Calculations on LaYCu$_{4}$O$_{8}$ (No. 82) with MACE-MPA-0 (machine-learned potential) yield a ΔE$_{f}$ of -1.8 eV/atom.

With SOGGA, we obtain for Fe$_{2}$Pt$_{2}$PdMn$_{2}$Ni (No. 12) (remark: doubtful: it includes the strain energy of another functional's geometry) a formation energy referenced to the C2/m phases of Fe$_{2}$Pt$_{2}$PdNi$_{3}$ and Fe$_{2}$Pt$_{2}$PdMn$_{3}$ of -60.15 meV atom⁻¹.

With HSE06+D3(BJ), we obtain for a sheet of AgP2VS6 (P2/c) (2 layers) (remark: not the ground state; doubtful) an electron affinity (EA) of 5.2 eV.

Calculations on SrRuGe$_{3}$ (No. 194) with GGA-PBEsol yield a calculated VBM–CBM gap of 0.0 eV.

With GGA-PBEsol, we obtain for the (1 1 0) surface of NaCl-type NpTe (slab thickness = 8.6 Å) a WF of 3.3 eV.

Calculations on Zr$_{2}$Cu$_{2}$GeSiP$_{2}$ (No. 115) with DFT-LDA yield a DOS near E$_{F}$ (about ±0.4 eV) of 0.172 states/eV per atom.

With GGA-PBEsol, we obtain for a thin (10$\bar{1}$0)-oriented layer of Ca$_{3}$IrAl$_{3}$Si$_{2}$ (≈12-Å-thick layer with the outermost Ca substituted by Sr, indices in the ordered crystal's lattice basis) a WF of 2.5 eV.

Calculations on Cu substituting for Co in Mg2RuCoSb2 (C2/c) (1 in 4) with PBEsol+DMFT yield a largest screened d-shell local moment in the paramagnetic phase of 0.476 Bohr magnetons and a max. d-shell μ$_{inst}$ of 1.405 Bohr magnetons.